Computed values

We ran r2SCAN+rVV10 on CsYZnSe3 (space group Cmcm) and found that its gap slope with pressure is -69.0 meV/GPa, its theoretical gap slope with log volume is 1.91 eV, its theoretical least direct gap slope with log volume is 0.21 eV and its hydrostatic bulk modulus is 27.7 GPa.